Calculated properties

MACE-MPA-0 (machine-learned potential) gives PdCdInZn (P4mm) a V/N of 18.6 A^3/atom. DFT (PBE) predicts that KCaCO$_3$F (P$\bar{6}$m2) (+2% biaxial strain in (0001), no Poisson relaxation) (remark: doubtful) has a hole conductivity effective mass (directional harmonic mean) of 1.723 m0. AM05 gives Na2AgAl3O6 (C2/c) an electron effective mass of 0.41 m0. DFT (PBEsol) gives Cu$_2$AuAg (Pmm2) (biaxial ε$_∥$ = +1%, (001) plane) a V/N of 14.5 A^3/atom.